monoclinic (P21/c) Hf0.5Zr0.5O2 with Sm on 6.25% of the cation sites and compensating vacancies on 1.56% of the O sites, stress-free, one quasi-random Hf15Zr15Sm2O63 cell
functional: r2SCAN+rVV10
remark: not checked against measurements
isotropic aggregate bulk modulus, (K$_V$ + K$_R$)/2: 190 GPa
Hill average of the shear modulus, μ$_H$: 89 GPa

monoclinic (P21/c) ZrO2 with Ca on 3.12% of the cation sites and Mo on 3.12% of the cation sites, stress-free, one quasi-random Zr30CaMoO64 cell
functional: r2SCAN+rVV10
remark: not checked against measurements
isotropic aggregate bulk modulus, (K$_V$ + K$_R$)/2: 158 GPa
Hill average of the shear modulus, μ$_H$: 90 GPa

strontium-doped tetragonal HfO$_2$ (space group P42/nmc) with Sr on 6.25% of its cation sites and compensating vacancies on 3.12% of its O sites, unstressed, disorder represented by a single Hf$_{30}$Sr$_2$O$_{62}$ quasirandom cell
functional: r2SCAN+rVV10
remark: not checked against measurements; the tetragonal cell is distorted, and is tetragonal only on average
isotropic aggregate bulk modulus, (K$_V$ + K$_R$)/2: 211 GPa
Hill average of the shear modulus, μ$_H$: 78 GPa

polar orthorhombic ZrO$_2$ (space group Pca2_1) with 3.12% of the cations replaced by Sr and 3.12% by W, unstressed, disorder represented by a single Zr$_{30}$SrWO$_{64}$ quasirandom cell
functional: DFT (LDA)
remark: not checked against measurements
isotropic aggregate bulk modulus, (K$_V$ + K$_R$)/2: 212 GPa
Hill average of the shear modulus, μ$_H$: 104 GPa

polar orthorhombic ZrO$_2$ (space group Pca2_1) with 12.5% of the cations replaced by In and 12.5% by Nb, unstressed, disorder represented by a single Zr$_{24}$In$_4$Nb$_4$O$_{64}$ quasirandom cell
functional: DFT (r2SCAN)
remark: not checked against measurements
isotropic aggregate bulk modulus, (K$_V$ + K$_R$)/2: 167 GPa
Hill average of the shear modulus, μ$_H$: 94 GPa

tetragonal (P42/nmc) ZrO$_2$ co-doped with Al on 12.5% and Ge on 6.25% of the cation sites, with compensating vacancies on 3.12% of the O sites, unstressed, disorder represented by a single Zr$_{26}$Al$_4$Ge$_2$O$_{62}$ quasirandom cell
functional: r2SCAN+rVV10
remark: not checked against measurements; the tetragonal cell is distorted, and is tetragonal only on average
isotropic aggregate bulk modulus, (K$_V$ + K$_R$)/2: 183 GPa
Hill average of the shear modulus, μ$_H$: 60 GPa

polar orthorhombic Hf$_{0.5}$Zr$_{0.5}$O$_2$ (space group Pca2_1) with 6.25% of the cations replaced by Lu and 6.25% by Ta, unstressed, disorder represented by a single Hf$_{14}$Zr$_{14}$Lu$_2$Ta$_2$O$_{64}$ quasirandom cell
functional: hybrid DFT (HSE06)
remark: not checked against measurements
isotropic aggregate bulk modulus, (K$_V$ + K$_R$)/2: 210 GPa
Hill average of the shear modulus, μ$_H$: 111 GPa

monoclinic (P21/c) ZrO2 with La on 12.5% of the cation sites and compensating vacancies on 3.12% of the O sites, with the dopants filling adjacent cation planes in turn, normal to the polar phase's a axis, unstrained Zr$_{28}$La$_4$O$_{62}$ supercell
functional: r2SCAN+rVV10
remark: not checked against measurements
isotropic aggregate bulk modulus, (K$_V$ + K$_R$)/2: 176 GPa
Hill average of the shear modulus, μ$_H$: 76 GPa

polar orthorhombic (Pca21) Hf0.5Zr0.5O2 with Ca on 3.12% of the cation sites and compensating vacancies on 1.56% of the O sites, stress-free, one quasi-random Zr16Hf15CaO63 cell
functional: DFT (r2SCAN)
remark: not checked against measurements
isotropic aggregate bulk modulus, (K$_V$ + K$_R$)/2: 209 GPa
Hill average of the shear modulus, μ$_H$: 104 GPa

polar o-phase HfO$_2$ with Ce on 12.5% of cation sites, the dopants occupying neighbouring cation planes one after another, perpendicular to the Pca2_1 c axis, unstrained Hf$_{28}$Ce$_4$O$_{64}$ supercell
functional: DFT (PBEsol)
remark: not checked against measurements
isotropic aggregate bulk modulus, (K$_V$ + K$_R$)/2: 214 GPa
Hill average of the shear modulus, μ$_H$: 102 GPa

polar orthorhombic HfO$_2$ (space group Pca2_1) with 3.12% of the cations replaced by Ca and 6.25% by Nb, unstressed, disorder represented by a single Hf$_{29}$Nb$_2$CaO$_{64}$ quasirandom cell
functional: DFT (PBEsol)
remark: not checked against measurements
isotropic aggregate bulk modulus, (K$_V$ + K$_R$)/2: 213 GPa
Hill average of the shear modulus, μ$_H$: 109 GPa

polar o-Hf$_{0.5}$Zr$_{0.5}$O$_2$ with 18.8% of the cations replaced by Cr and 4.69% of the O sites left vacant as compensation, unstressed, disorder represented by a single Hf$_{13}$Zr$_{13}$Cr$_6$O$_{61}$ quasirandom cell
functional: DFT (PBEsol)
remark: not checked against measurements; uncertain, as one strain is very soft
isotropic aggregate bulk modulus, (K$_V$ + K$_R$)/2: 158 GPa
Hill average of the shear modulus, μ$_H$: 77 GPa